DFT results

HSEsol predicts that LiCd5InS7 (Pm) has a volume of 23.7 Å³ per atom. r2SCAN meta-GGA predicts that Na4Li3Ag2Mg3Te8 (P3m1, No. 156) has a volume of 27.9 Å³ per atom. r2SCAN+D4 predicts that TiMo6S14Br12 (R-3m) has a volume of 26.5 Å³ per atom. GGA-PBEsol gives Ta2WC3 (P63mc) a volume of 10.7 Å³ per atom.